Formula, Space group, System, Theory, Remark, Result
Li₂GeMoN₄, #82, "+2% biaxial strain in the (001) plane, other dimensions held", PET-OMAD-S (machine-learned potential), -, lowest optical phonon at the zone centre (negative if imaginary) 240.9 cm⁻¹
CdHg₃SeTe₃, #160, -, HISS, -, mean electron mass 0.04 electron masses
MgCdPbZnSe₄, #82, -, PBEsol+D3, -, theoretical smallest direct gap 2.026 eV
Hf₃Sn₂SSe₉, #156, -, r2SCAN+rVV10, without LO-TO splitting, top optical phonon 300 cm⁻¹